First-principles data

Q: What does r²SCAN give for tetragonal Zr4N3 [I4/mmm, tetragonal]?
A: The total magnetic moment per atom is 0.00 Bohr magnetons per atom.

Task: estimate the HSE06 result for rhombohedral ordered ZnSe0.25S0.75 [R3m, rhombohedral].
Answer: total magnetic moment per atom 0.00 Bohr magnetons per atom

Task: estimate the r2SCAN+rVV10 result for cubic NbNS [P2_13, cubic].
Answer: total magnetic moment per atom 0.00 Bohr magnetons per atom

Task: estimate the PBEsol result for rhombohedral La8Mg2P3S6 [R-3m, rhombohedral].
Answer: total magnetic moment per atom 0.00 Bohr magnetons per atom

Q: What does r2SCAN+U give for tetragonal LiFe2AlRh2O8 [P4_32_12, tetragonal]?
A: The total magnetic moment per atom is 0.00 Bohr magnetons per atom.

Q: What does r²SCAN give for LiZnSc7Ge4Mo12S42 [P3]?
A: The total magnetic moment per atom is 0.00 Bohr magnetons per atom.

Q: What does r²SCAN give for cubic CuCo2Te4 [Fd-3m, cubic]?
A: The total magnetic moment per atom is 0.00 Bohr magnetons per atom.

Q: What does r²SCAN give for orthorhombic Nd2Co3Al9 [Cmcm, orthorhombic] (remark: 4f moments left out)?
A: The total magnetic moment per atom is 0.00 Bohr magnetons per atom.

Task: estimate the r²SCAN result for Na2LiC16Te [R-3m].
Answer: total magnetic moment per atom 0.00 Bohr magnetons per atom

Task: estimate the r²SCAN result for rhombohedral Pb2ZrGeO6 [R3m, rhombohedral].
Answer: total magnetic moment per atom 0.00 Bohr magnetons per atom

Task: estimate the r²SCAN result for tetragonal La2NiBi6 [P-4m2, tetragonal].
Answer: total magnetic moment per atom 0.00 Bohr magnetons per atom

Q: What does r²SCAN give for tetragonal Nb9Bi [P4/nmm, tetragonal]?
A: The total magnetic moment per atom is 0.00 Bohr magnetons per atom.

Q: What does r²SCAN give for triclinic ordered CdGe0.5Si0.5AsP [P1, triclinic]?
A: The total magnetic moment per atom is 0.00 Bohr magnetons per atom.

Task: estimate the r²SCAN result for TbNiSi2 [Cmcm] (remark: 4f moments left out).
Answer: total magnetic moment per atom 0.00 Bohr magnetons per atom

Task: estimate the r²SCAN result for Ag3In4AsS6 [R3].
Answer: total magnetic moment per atom 0.00 Bohr magnetons per atom

Q: What does HSE06 give for tetragonal ordered Mg0.5Hg0.5S [P-4m2, tetragonal]?
A: The total magnetic moment per atom is 0.00 Bohr magnetons per atom.

Q: What does r2SCAN+U give for orthorhombic BiFeWO6 [Pna2_1, orthorhombic]?
A: The total magnetic moment per atom is 0.00 Bohr magnetons per atom.

Task: estimate the r²SCAN result for CoGaGe [F-43m].
Answer: total magnetic moment per atom 0.00 Bohr magnetons per atom

Task: estimate the r²SCAN result for orthorhombic Ti3Ni11H2 [Cmmm, orthorhombic].
Answer: total magnetic moment per atom 0.00 Bohr magnetons per atom

Task: estimate the r2SCAN+rVV10 result for tetragonal AgZnAuSiTe4 [I-4, tetragonal].
Answer: total magnetic moment per atom 0.00 Bohr magnetons per atom

Q: What does r²SCAN give for trigonal SmEr9Bi2Pt2Sn7Ge3O42 [P-3m1, trigonal] (remark: 4f moments left out)?
A: The total magnetic moment per atom is 0.00 Bohr magnetons per atom.

Q: What does r2SCAN+U give for Li4Fe2TeO8 [Pbam]?
A: The total magnetic moment per atom is 0.00 Bohr magnetons per atom.

Task: estimate the r²SCAN result for K3Na(TeO3)2 [P-3].
Answer: total magnetic moment per atom 0.00 Bohr magnetons per atom

Task: estimate the r²SCAN result for orthorhombic AlSn2Ge2TaO12 [Cmm2, orthorhombic].
Answer: total magnetic moment per atom 0.00 Bohr magnetons per atom